1. β-Ga2O3, pair made of a substitutional Be impurity at the Ga site and Li in an interstitial position (Be_Ga–Li_i), charge +1, spin 1/2, on the Ga site with 4 O at a mean 1.84 Å, about Cs symmetry, nucleus: Ga with 5 O at 1.82 to 1.99 Å and 1 Li at 2.36 Å, 2.35 Å from the atom with the most spin: PBEsol on HSE06 geometries nuclear quadrupole coupling constant (NQCC) of gallium-69 5.55 MHz, N↑ − N↓ in the atom's Voronoi cell 0.000 electrons
2. GaN, pair made of a substitutional Fe impurity at the Ga site and a substitutional In impurity at the Ga site (Fe_Ga–In_Ga), charge 0, spin 5/2, about Cs symmetry, nucleus: Ga with 4 N at 1.94 to 1.95 Å, 3.17 Å from the atom with the most spin, mean of 2 alike: PBEsol on HSE06 geometries nuclear quadrupole coupling constant (NQCC) of gallium-69 -2.40 MHz, N↑ − N↓ in the atom's Voronoi cell 0.014 electrons